Simulation summary

orthorhombic NiFe2Zr2Si4 (Cmce) / DFT-PBE / V/N: 13.8 Å3/atom
rhombohedral Hg2SSe (R3m) / DFT (LDA) / V/N: 26.4 Å3/atom
PtFeCo3Ni3 (P4mm) / DFT-PBE / V/N: 11.7 Å3/atom
trigonal HfGeSi2O8 (P3m1), 1.5 GPa / MACE-MPA-0 (machine-learned potential) / V/N: 20.9 Å3/atom